{"compound": "tetragonal Cd2Ge7O16", "space_group": "P-4b2, tetragonal", "method": "HSE06", "computed least direct gap [eV]": 4.36, "computed band gap with spin-orbit coupling [eV]": 4.30}
{"compound": "monoclinic MoTe2O7", "space_group": "P21/c, monoclinic", "method": "r2SCAN", "computed least direct gap [eV]": 3.21, "computed band gap with spin-orbit coupling [eV]": 3.14}